Hf3TiN2 (space group Amm2) | MACE-MPA-0 (machine-learned potential) | atomic volume: 14.8 Å3/atom
Ti4C3N (space group Pm-3m), -1.5% uniaxial strain along [001] | LDA | atomic volume: 9.4 Å3/atom
Pb2CuCdO4 (space group P4/mmm) | r²SCAN | atomic volume: 16.4 Å3/atom
Zn2SSe (space group P3m1, no. 156), -0.5% (0001) biaxial strain | PBE | atomic volume: 21.7 Å3/atom
Ca3MnCr2O8 (space group P21, no. 4) | PBE+U | atomic volume: 12.1 Å3/atom
Zr6Al2CO (space group C2/m, no. 12), +2.4% (001) biaxial strain | PBEsol | atomic volume: 17.8 Å3/atom
In4PAs3 (space group Cm) | SevenNet-0 (machine-learned potential) | atomic volume: 28.7 Å3/atom
HgZnSSe (space group R3m), +2% uniaxial strain along [0001] | CHGNet 0.3.0 (machine-learned potential) | atomic volume: 25.4 Å3/atom